First-principles data

Compound; System; Theory; Remark; Result
clean Ru(0001); "reaction AlMe3 → AlMe2* + Me* (AlMe3 = trimethylaluminium) at a full inhibitor layer of butanethiol (bound by BuSH → C4H9S* + ½ H2; 5.7 per nm²), less one molecule per cell,, surface cell area 1.57 nm², p = 10 Pa"; transition-state theory on r2SCAN+rVV10; "not checked against measurements; from a constrained structure, not a true saddle; the top may be a constrained point on the way into the layer; with estimated vibrations"; "log10 of the prefactor of the reaction from the adsorbed state in s⁻¹ (250 °C) 12.1; log10 of the rate constant of the reaction from the adsorbed state in s⁻¹ (250 °C) 10.8"
non-crystalline SiO2 with 4.1 surface OH groups per square nanometer; "reaction O-[C3H9Si]* + MoO2Br2 → O-MoO2Br* + [C3H9Si]Br at a full inhibitor layer of (dimethylamino)trimethylsilane (bound by SiMe3(NMe2) + H* → SiC3H9* + C2H7N; 2.8 per nm²), less one molecule per cell,, surface cell area 1.45 nm², p = 10 Pa"; transition-state theory on r2SCAN+rVV10; "not checked against measurements; one patch of a glass that a learned potential made; the slab has a lower form; with estimated vibrations"; "log10 of the prefactor of the reaction from the adsorbed state in s⁻¹ (400 °C) 12.7; log10 of the rate constant of the reaction from the adsorbed state in s⁻¹ (400 °C) 1.3"